Calculated properties

La6SbBi5 (space group C2/m, no. 12) | PET-OMat-S (machine-learned potential) | lowest zone-center optical phonon frequency (negative if imaginary) 50.97 1/cm
BaCrO4 (space group Cmcm, no. 63) | PET-MAD-S 1.6 (machine-learned potential) | lowest zone-center optical phonon frequency (negative if imaginary) 17.96 1/cm
PdAgS4 (space group P2/c, no. 13) | MACE-MPA-0 (machine-learned potential) (remark: doubtful: it relaxed to a cell whose proportions differ from the given one's by over 8%) | lowest zone-center optical phonon frequency (negative if imaginary) 42.83 1/cm
LaHfSbO6 (space group P312, no. 149) | SevenNet-l3i5 (machine-learned potential) | lowest zone-center optical phonon frequency (negative if imaginary) 94.72 1/cm
Co2NiCu2 (space group I4mm, no. 107) | MACE-MPA-0 (machine-learned potential) | lowest zone-center optical phonon frequency (negative if imaginary) 107.8 1/cm
CsTl2NbTe4 (space group I-42m, no. 121) | PBEsol | lowest zone-center optical phonon frequency (negative if imaginary) 17.19 1/cm
Hf3ZrIn3 (space group P63/m, no. 176) | PBEsol | lowest zone-center optical phonon frequency (negative if imaginary) 69.49 1/cm
Hf3Ti2TaN6 (space group C2/m, no. 12) | PBEsol | lowest zone-center optical phonon frequency (negative if imaginary) 104.0 1/cm